When CoNiCuAl3 [Pmma] (2 + 2 superlattice) is calculated with SevenNet-0 (machine-learned potential), the ΔEf is -0.52 eV atom⁻¹.
We ran GGA-PBEsol on ErPdAsP [P4/nmm] and found that its ΔEf is -0.95 eV atom⁻¹.
We ran TM on Nb3In [Pm-3n] (remark: doubtful: it includes the strain energy of another functional's geometry) and found that its ΔEf is -0.06 eV atom⁻¹.
We ran SevenNet-l3i5 (machine-learned potential) on CoIr₂PdGe₄ [Pm] and found that its ΔEf is -0.34 eV atom⁻¹.